compound, space group, case, method, remark, energy of substitution [eV]
cubic LiCu2Si, Fm-3m, "substitutional Ag impurity at the Cu site, substituted fraction x = 1/16", PBEsol, -, 0.48
L21 TiCo2Al, -, "substitutional Hf impurity at the Co site, substituted fraction x = 1/16", r2SCAN, doubtful, 2.87
tetragonal Sc2Pt9Ni, P4/mmm, "substitutional Ta impurity at the Sc site, substituted fraction x = 1/4", PET-OMat-S (machine-learned potential), -, 0.88
rhombohedral Zr5S8, R-3m, "substitutional Cl impurity at the S site (4-fold site), substituted fraction x = 1/32", SevenNet-0 (machine-learned potential), -, 0.32
tetragonal MnFeCo2Ni4, P-4m2, "substitutional Au impurity at the Ni site (next to 4 Co, 2 Fe, 2 Mn and 4 Ni), substituted fraction x = 1/16", r2SCAN+rVV10, -, 0.48
tetragonal VNi2Zn, P4/mmm, "substitutional Hg impurity at the Zn site, substituted fraction x = 1/8", r2SCAN+SOC, -, 1.29
CaZnSbH, R3m, "S substituting for Sb, 1 in 8", SG4, -, -0.38
triclinic ordered Sn1.5Si2.5GeC3, P1, "substitutional N impurity at the C site (site 4 of 6), substituted fraction x = 1/12", SevenNet-0 (machine-learned potential), -, -1.66
triclinic MnBi2S4, P-1, "substitutional Al impurity at the Mn site (site 2 of 2), substituted fraction x = 1/4", r2SCAN, not the ground state, 0.68
alpha-B, R-3m, "Ni substituting for B (7-fold site), 1 in 48", PBEsol, -, 1.47
monoclinic Na2AcBiSe4, P2/m, "substitutional Hf impurity at the Ac site, substituted fraction x = 1/4", r2SCAN, -, 2.50
trigonal GdIrIn, P31m, "substitutional Ni impurity at the Ir site (next to 6 Gd and 3 In), substituted fraction x = 1/9", SevenNet-0 (machine-learned potential), -, 0.38
CdTe, -, "substitutional Hf impurity at the Cd site, substituted fraction x = 1/16", r2SCAN+rVV10, doubtful, 1.55
tetragonal FeCo3Ga4, P4/mmm, "substitutional Sn impurity at the Ga site (next to 4 Co and 4 Fe), substituted fraction x = 1/16", PET-OMat-S (machine-learned potential), -, 1.05
monoclinic HgSbTeI, Cm, "substitutional Al impurity at the Hg site, substituted fraction x = 1/6", PET-OMAD-S (machine-learned potential), -, -0.09
triclinic VGa2Al8, P-1, "substitutional Zn impurity at the Ga site, substituted fraction x = 1/6", r2SCAN, -, -0.03
wolframite-type ScNbO4, P2/c, "Hf substituting for Sc, 1 in 4", r2SCAN+rVV10, -, 1.18
rock-salt PbTe, -, "substitutional Li impurity at the Pb site, substituted fraction x = 1/16", MACE-MPA-0 (machine-learned potential), -, -0.39
cubic Cr, Im-3m, "substitutional Cu, substituted fraction x = 1/32", r2SCAN, -, 1.31
tetragonal Sr2CaAu2, P4/mbm, "substitutional Cd impurity at the Ca site, substituted fraction x = 1/6", LDA, doubtful: it includes the strain energy of another functional's geometry, 0.15
BaZnPb, P63/mmc, "Cd substituting for Zn, 1 in 8", r2SCAN, -, -0.10
tetragonal NbPd5Al, P4/mmm, "substitutional Cu impurity at the Pd site (11-fold site), substituted fraction x = 1/20", HSE06, -, 1.63
trigonal VNbCSn, P-3m1, "substitutional Cr impurity at the vanadium site, substituted fraction x = 1/8", PBEsol, -, 0.93
A15 Mo3Al, Pm-3n, "Mg substituting for Al, 1 in 8", PBEsol, -, 1.89
NbWS2Te2, -, "Se substituting for S (next to 2 Nb and 1 W) in a sheet, 1 in 12", r2SCAN+SOC, doubtful: it includes the strain energy of another functional's geometry, 0.50
PtCu3, Pm-3m, "Al substituting for Cu, 1 in 24", PET-OMAD-S (machine-learned potential), -, -1.85
tetragonal CaGa4, I4/mmm, "substitutional La impurity at the Ca site, substituted fraction x = 1/9", BLYP, doubtful: it includes the strain energy of another functional's geometry, -0.39
tetragonal Nb3Rh, P4/mmm, "substitutional Ti impurity at the Nb site (next to 8 Nb), substituted fraction x = 1/24", SevenNet-0 (machine-learned potential), -, -0.16
L12 AuCu3, Pm-3m, "Ti substituting for Au, 1 in 8", HSE06, doubtful: it includes the strain energy of another functional's geometry, 0.76
tetragonal Ag5Se4, I4/m, "substitutional Cu impurity at the Ag site (6-fold site), substituted fraction x = 1/15", PBEsol, -, -0.15
hexagonal Ti4InSiC2, P-6m2, "substitutional B impurity at the C site, substituted fraction x = 1/8", PBEsol, -, 1.23
monoclinic ordered In0.125Ga0.5Al0.375N, Pm, "substitutional C impurity at the N site (site 3 of 8), substituted fraction x = 1/16", HSE06, doubtful: it includes the strain energy of another functional's geometry, 4.31